Computed values

When Sr2GaSbO6 (I4/m) is calculated with HSE06+BSE, the refractive index at 589 nm with excitons is 2.052. We ran HSE06+BSE on ordered Mg0.5Zn0.5O (Cmmm) (pressurized to 1.5 GPa) and found that its refractive index at 589 nm with excitons is 1.909. We ran HSE06+BSE on B1 OZn ([001] axis strained uniaxially by +1%) and found that its refractive index at 589 nm with excitons is 2.243. In experiments on unstrained OZn (P63mc), the refractive index is 2 (visible). When ordered Ge0.5Si2.5N4 (F-43m) (pressurized to 4 GPa) is calculated with G0W0+BSE, the refractive index at 589 nm with excitons is 2.268. We ran G0W0+BSE on BrH4ILi2O2 (Pmm2) ([001] axis strained uniaxially by -1%) and found that its refractive index at 589 nm with excitons is 1.814. When Al2SSe2 (Cc) is calculated with HSE06+BSE, the refractive index at 589 nm with excitons is 2.560. When Ca6HfO8 (Fm-3m) is calculated with HSE06+BSE, the refractive index at 589 nm with excitons is 1.940. We ran HSE06+BSE on La2O2ClI (P4mm) and found that its refractive index at 589 nm with excitons is 2.117. When B1 AlN (biaxially strained by -3% in the (110) plane, cell otherwise fixed) is calculated with G0W0+BSE, the refractive index at 589 nm with excitons is 2.305. In the lab, unstrained AlN (wurtzite, P63mc) shows a refractive index of 2.1 (at 555 nm, 300 K). When zinc-blende BeSe is calculated with G0W0+BSE, the refractive index at 589 nm with excitons is 2.499. When 2H-CSi (biaxial ε∥ = +1.6%, (11-20) plane) is calculated with HSE06+BSE, the refractive index at 589 nm with excitons is 2.732. In experiments on unstrained CSi (2H, P63mc), the refractive index is 2.6686 (at 500 nm). When ordered Si0.75Ge0.25O2 (Pmmm) is calculated with G0W0+BSE, the refractive index at 589 nm with excitons is 1.782. We ran G0W0+BSE on AlSiCN (P3m1) (at 4 GPa) and found that its refractive index at 589 nm with excitons is 2.462. When cubic BaZrO3 (Pm-3m) (+4.5% shear strain between [110] and [001]) is calculated with HSE06+BSE, the refractive index at 589 nm with excitons is 2.263. When Ga2O3 (R3m) is calculated with HSE06+BSE, the refractive index at 589 nm with excitons is 2.060. In the lab, Ga2O3 (β, C2/m) shows a refractive index of 1.95 (at 800 nm, approximate, anisotropy very small). We ran HSE06+BSE on ordered Mg0.25Cd0.25Zn0.5S (P-42m) (biaxially strained by +2% in the (001) plane, cell otherwise fixed) and found that its refractive index at 589 nm with excitons is 2.612. We ran HSE06+BSE on Ca2O4Sn (Pbam) (biaxial ε∥ = +1.5%, (001) plane) and found that its refractive index at 589 nm with excitons is 2.025. When AlBN2 (R3m) (pressurized to 6 GPa) is calculated with HSE06+BSE, the refractive index at 589 nm with excitons is 2.255. When CuAu-ordered Ga0.5Al0.5N (P-4m2) (pressurized to 7.5 GPa) is calculated with HSE06+BSE, the refractive index at 589 nm with excitons is 2.363. We ran HSE06+BSE on ordered Cd0.5Zn0.5SnO3 (R3) (fixed CoZnSn2O6 cell) and found that its refractive index at 589 nm with excitons is 2.053. We ran HSE06+BSE on γ-Si3N4 (Fd-3m) (+4.5% uniaxial strain along [111]) and found that its refractive index at 589 nm with excitons is 2.302. When unstrained Si3N4 (amorphous) is measured, the refractive index is 2.05 (298 K). When BeZn3Te2S2 (C2) is calculated with HSE06+BSE, the refractive index at 589 nm with excitons is 2.932. We ran HSE06+BSE on zincblende MgSe and found that its refractive index at 589 nm with excitons is 2.450. Measurements on MgSe (phase not stated) find a refractive index of 2.48 (at 589 nm). When O8PbSi2Sn (C2/m) (fixed SnGeSi2O8 cell) is calculated with HSE06+BSE, the refractive index at 589 nm with excitons is 2.003.